Computed values

formula & space group & theory & remark & enthalpy of mixing ΔH$_{mix}$ from the I4/mmm end members TiZrBi and TiZrSb [meV atom⁻¹] \\
\hline
orthorhombic Ti$_{2}$Zr$_{2}$BiSb & Cmcm, No. 63 & PET-OMat-S (machine-learned potential) & doubtful: the cell and its end members may not have kept one structure & 6.562 \\
orthorhombic Ti$_{4}$Zr$_{4}$Bi$_{3}$Sb & Amm2, No. 38 & SOGGA & doubtful: the cell and its end members may not have kept one structure & 2.982 \\